BaPdCl₄ (barium palladium chloride) (Pbcn, orthorhombic), (010) slab, thickness t = 6.2 Å; r2SCAN; γ_surf: 0.24 J m-2
intermetallic Fe₄CoAl₂ (R3̄m, rhombohedral); PBEsol (remark: without LO-TO splitting); highest-frequency Γ mode without LO–TO splitting: 372 cm⁻¹
intermetallic Cu₃Al (P6₃/mmc, hexagonal), (101̄0) slab, thickness t = 8.9 Å; WC; near-Fermi-level density of states (DOS, window half-width ≈ 0.2 eV): 0.305 states/eV per atom
Ti3Ag2 (I4/mmm), neutral Ti vacancy (next to 8 Ti), 25-atom cell, Ag-rich; mBEEF (remark: doubtful: it includes the strain energy of another functional's geometry); formation enthalpy: 1.75 eV
HfAg₃S₄ (hafnium silver sulfide) (P4̄3m, cubic), neutral S vacancy (V_{S}), relative to the pure elements, supercell of 32 atoms; vdW-DF2 (remark: doubtful: it includes the strain energy of another functional's geometry); formation enthalpy: 1.63 eV
CuO₂F₂ (C2/m, monoclinic), Sn substituting for Cu (Sn_{Cu}), 25% Sn substitution; HSE06+D3(BJ); calculated widest gap in the density of states around EF: 1.367 eV; calculated energy of the lowest unoccupied state relative to the highest occupied state: 1.367 eV; net spin magnetization integrated over the cell: 9 μB; maximum site-projected spin moment: 0.807 μB
VSiTe (P4/nmm, tetragonal), Se substituting for Te (Se_{Te}), substitution level 1/8; PET-OMat-S (machine-learned potential) (remark: doubtful: it includes the strain energy of another functional's geometry); substitutional energy: -0.45 eV
intermetallic AgIn₅ (I4/mcm, tetragonal), Pb substituting for In (Pb_{In}) (9-fold site), substitution level 1/20; HSE06 (remark: doubtful); substitutional energy: 0.20 eV